Computed values

An O atom (bonded to 1 In, 1 Ga and 1 Zn; 2.84 Å from the defect) at an O vacancy (charge 0; the missing O was bonded to 2 In and 1 Ga; nearest metals In at 1.9 Å, In at 1.9 Å, Ga at 3.0 Å, In at 3.1 Å and Ga at 3.5 Å) in InGaZnO₄ in the amorphous phase was studied in r2SCAN (remark: not checked against measurements; a learned potential made the glass; with the core hole its sign may differ), where its ΔE_B(O 1s, initial state) with respect to the pristine-film O average equals -0.19 eV and its initial-state chemical shift of the O 1s XPS binding energy from the same atom's defect-free value equals -0.10 eV.

An O atom (bonded to 4 In; 2.97 Å from the defect) at interstitial H (charge -1; as a hydroxyl; nearest metals Zn at 2.5 Å, In at 2.6 Å, In at 2.7 Å, In at 3.4 Å and In at 3.6 Å) in amorphous mixed oxide of indium, gallium and zinc in the atomic proportions 10:1:1 was studied in r2SCAN (remark: not checked against measurements; a learned potential made the glass; it may ionize in a larger cell; metals trap two of the electrons, and in HSE06 such forms are almost never as stable as charge +1; includes a lasting rearrangement of the glass; without the cell's charged background, about 0.2 eV higher per unit of positive charge; with the core hole its sign may differ), where its ΔE_B(O 1s, initial state) with respect to the pristine-film O average equals -0.05 eV and its initial-state chemical shift of the O 1s XPS binding energy from the same atom's defect-free value equals 0.13 eV.

Within r2SCAN, an O atom (bonded to 1 Ga and 2 Zn; 2.90 Å from the defect) at an O vacancy (charge 0; the missing O was bonded to 2 In and 2 Zn; nearest metals In at 1.4 Å, Zn at 1.8 Å, Zn at 2.6 Å, In at 2.6 Å and Zn at 3.1 Å) in amorphous In-Ga-Zn oxide (In:Ga:Zn = 5:1:3) (remark: not checked against measurements; a learned potential made the glass; with the core hole its sign may differ) is found to have a ΔE_B(O 1s, initial state) with respect to the pristine-film O average of -0.38 eV and an initial-state chemical shift of the O 1s XPS binding energy from the same atom's defect-free value of 0.24 eV.

Within r2SCAN, an O atom (bonded to 1 In and 3 Zn; 2.85 Å from the defect) at interstitial H (charge +1; as a hydroxyl; nearest metals Zn at 2.3 Å, In at 2.7 Å, Zn at 2.7 Å, Zn at 2.8 Å and In at 2.8 Å) in non-crystalline In-Zn oxide of metal composition In:Zn = 1:3 (remark: not checked against measurements; a learned potential made the glass; without the cell's charged background, about 0.2 eV higher per unit of positive charge; with the core hole its sign may differ) is found to have a ΔE_B(O 1s, initial state) with respect to the pristine-film O average of 0.11 eV and an initial-state chemical shift of the O 1s XPS binding energy from the same atom's defect-free value of 0.04 eV.

Within r2SCAN, an O atom (bonded to 3 In; 2.67 Å from the defect) at an O vacancy (charge +2; the missing O was bonded to 4 In; nearest metals In at 2.1 Å, In at 2.3 Å, In at 2.6 Å, In at 2.7 Å and Zn at 3.0 Å) in non-crystalline In-Zn oxide of metal composition In:Zn = 1:1 (remark: not checked against measurements; a learned potential made the glass; includes a lasting rearrangement of the glass; without the cell's charged background, about 0.2 eV higher per unit of positive charge; with the core hole its sign may differ) is found to have a ΔE_B(O 1s, initial state) with respect to the pristine-film O average of -0.28 eV and an initial-state chemical shift of the O 1s XPS binding energy from the same atom's defect-free value of -0.03 eV.

An O atom (bonded to 1 Ga and 2 Zn; 2.89 Å from the defect) at an O vacancy holding one H (charge +1; as H on metal; the missing O was bonded to 2 Ga and 1 Zn; nearest metals Ga at 1.8 Å, Zn at 1.9 Å, Zn at 2.5 Å, Ga at 3.2 Å and Zn at 3.6 Å) in non-crystalline Ga-Zn oxide of metal composition Ga:Zn = 1:2 was studied in r2SCAN (remark: not checked against measurements; a learned potential made the glass; includes a lasting rearrangement of the glass; without the cell's charged background, about 0.2 eV higher per unit of positive charge; with the core hole its sign may differ), where its ΔE_B(O 1s, initial state) with respect to the pristine-film O average equals 0.08 eV and its initial-state chemical shift of the O 1s XPS binding energy from the same atom's defect-free value equals 0.15 eV.

An O atom (bonded to 3 In and 1 Zn; 3.64 Å from the defect) at an O vacancy (charge 0; the missing O was bonded to 4 In; nearest metals In at 2.0 Å, In at 2.1 Å, In at 2.3 Å, In at 2.4 Å and In at 3.5 Å) in non-crystalline In-Zn oxide of metal composition In:Zn = 5:1 was studied in r2SCAN (remark: not checked against measurements; a learned potential made the glass; it may ionize in a larger cell; with the core hole its sign may differ), where its ΔE_B(O 1s, initial state) with respect to the pristine-film O average equals -0.15 eV and its initial-state chemical shift of the O 1s XPS binding energy from the same atom's defect-free value equals 0.06 eV.

An O atom (bonded to 1 In, 1 Ga and 2 Zn; 2.91 Å from the defect) at an O vacancy (charge 0; the missing O was bonded to 1 Ga and 2 Zn; nearest metals Ga at 1.6 Å, Zn at 1.6 Å, Zn at 2.8 Å, Zn at 3.0 Å and Zn at 3.3 Å) in amorphous mixed oxide of indium, gallium and zinc in the atomic proportions 2:1:1 was studied in r2SCAN (remark: not checked against measurements; a learned potential made the glass; with the core hole its sign may differ), where its ΔE_B(O 1s, initial state) with respect to the pristine-film O average equals 0.42 eV and its initial-state chemical shift of the O 1s XPS binding energy from the same atom's defect-free value equals -0.02 eV.

Within r2SCAN, an O atom (bonded to 2 In and 1 Ga; 2.94 Å from the defect) at an O vacancy (charge +2; the missing O was bonded to 2 In, 1 Ga and 1 Zn; nearest metals Zn at 2.5 Å, In at 2.8 Å, Ga at 2.8 Å, In at 3.3 Å and In at 3.5 Å) in amorphous mixed oxide of indium, gallium and zinc in the atomic proportions 3:2:1 (remark: not checked against measurements; a learned potential made the glass; includes a lasting rearrangement of the glass; without the cell's charged background, about 0.2 eV higher per unit of positive charge; with the core hole its sign may differ) is found to have a ΔE_B(O 1s, initial state) with respect to the pristine-film O average of -0.28 eV and an initial-state chemical shift of the O 1s XPS binding energy from the same atom's defect-free value of 0.06 eV.

An O atom (bonded to 1 In and 3 Zn; 3.57 Å from the defect) at interstitial H (charge -1; as H on metal; nearest metals In at 1.9 Å, In at 1.9 Å, In at 3.1 Å, Zn at 3.1 Å and Zn at 3.2 Å) in non-crystalline In-Zn oxide of metal composition In:Zn = 1:2 was studied in r2SCAN (remark: not checked against measurements; a learned potential made the glass; usually not the lowest form at this charge; without the cell's charged background, about 0.2 eV higher per unit of positive charge; with the core hole its sign may differ), where its ΔE_B(O 1s, initial state) with respect to the pristine-film O average equals -0.22 eV and its initial-state chemical shift of the O 1s XPS binding energy from the same atom's defect-free value equals -0.07 eV.

Within r2SCAN, an O atom (bonded to 1 In and 3 Zn; 3.92 Å from the defect) at an O vacancy holding two H (charge +2; as one H on metal and a hydroxyl; the missing O was bonded to 4 Zn; nearest metals Zn at 2.0 Å, Zn at 2.3 Å, Zn at 2.3 Å, Zn at 2.3 Å and Zn at 3.5 Å) in amorphous In-Ga-Zn oxide (In:Ga:Zn = 1:1:4) (remark: not checked against measurements; a learned potential made the glass; without the cell's charged background, about 0.2 eV higher per unit of positive charge; with the core hole its sign may differ) is found to have a ΔE_B(O 1s, initial state) with respect to the pristine-film O average of -0.21 eV and an initial-state chemical shift of the O 1s XPS binding energy from the same atom's defect-free value of -0.07 eV.

An O atom (bonded to 1 In, 1 Ga and 1 Zn; to 1 In, 1 Ga and 2 Zn without the defect; 1.51 Å from the defect) at interstitial H (charge -1; as a hydroxyl; nearest metals Ga at 2.3 Å, Zn at 2.4 Å, Zn at 2.5 Å, Ga at 2.6 Å and In at 2.8 Å) in amorphous In-Ga-Zn oxide (In:Ga:Zn = 1:1:2) was studied in r2SCAN (remark: not checked against measurements; a learned potential made the glass; metals trap two of the electrons, and in HSE06 such forms are almost never as stable as charge +1; includes a lasting rearrangement of the glass; without the cell's charged background, about 0.2 eV higher per unit of positive charge; with the core hole its sign may differ), where its ΔE_B(O 1s, initial state) with respect to the pristine-film O average equals -0.07 eV and its initial-state chemical shift of the O 1s XPS binding energy from the same atom's defect-free value equals -0.34 eV.

Within r2SCAN, an O atom (bonded to 4 Ga; 3.29 Å from the defect) at an O vacancy holding one H (charge -1; as H on metal; the missing O was bonded to 3 Ga; nearest metals Ga at 1.8 Å, Ga at 1.9 Å, Ga at 2.4 Å, Ga at 3.3 Å and Ga at 3.6 Å) in Ga₂O₃ in the amorphous phase (remark: not checked against measurements; a learned potential made the glass; metals trap two of the electrons, and in HSE06 such forms are almost never as stable as charge +1; without the cell's charged background, about 0.2 eV higher per unit of positive charge; with the core hole its sign may differ) is found to have a ΔE_B(O 1s, initial state) with respect to the pristine-film O average of -0.27 eV and an initial-state chemical shift of the O 1s XPS binding energy from the same atom's defect-free value of 0.17 eV.

An O atom (bonded to 3 Ga; 3.01 Å from the defect) at interstitial H (charge +1; as a hydroxyl; nearest metals Ga at 2.5 Å, Zn at 2.5 Å, In at 3.0 Å, Ga at 3.4 Å and In at 3.4 Å) in amorphous mixed oxide of indium, gallium and zinc in the atomic proportions 1:4:1 was studied in r2SCAN (remark: not checked against measurements; a learned potential made the glass; without the cell's charged background, about 0.2 eV higher per unit of positive charge; with the core hole its sign may differ), where its ΔE_B(O 1s, initial state) with respect to the pristine-film O average equals 0.05 eV and its initial-state chemical shift of the O 1s XPS binding energy from the same atom's defect-free value equals 0.35 eV.

An O atom (neighbours Ga at 1.82 Å (which has 4 O), Ga at 2.06 Å (5 O), Zn at 2.06 Å (4 O), In at 2.25 Å (6 O)) in amorphous In-Ga-Zn oxide (In:Ga:Zn = 2:2:1) (defect-free, quenched sample 7) was studied in r2SCAN (remark: not checked against measurements; a learned potential made the glass), where its ΔE_B(O 1s, initial state) with respect to the pristine-film O average equals 0.29 eV.

An O atom (bonded to 1 Ga and 2 Zn; 3.86 Å from the defect) at interstitial H (charge +1; as a hydroxyl; nearest metals Zn at 2.4 Å, Zn at 2.6 Å, Zn at 2.6 Å, Zn at 3.0 Å and Ga at 3.0 Å) in non-crystalline Ga-Zn oxide of metal composition Ga:Zn = 1:5 was studied in r2SCAN (remark: not checked against measurements; a learned potential made the glass; without the cell's charged background, about 0.2 eV higher per unit of positive charge; with the core hole its sign may differ), where its ΔE_B(O 1s, initial state) with respect to the pristine-film O average equals -0.32 eV and its initial-state chemical shift of the O 1s XPS binding energy from the same atom's defect-free value equals 0.03 eV.